DFT results

[PET-OMat-S (machine-learned potential)] Ca3FeN3 (space group Cmcm), (001) surface, 5.0 Å film: surface energy = 0.68 J/m²
[HSE06] Ga6N5P (space group R3): theoretical widest gap near the Fermi level = 2.301 eV, theoretical gap between filled and empty levels = 2.301 eV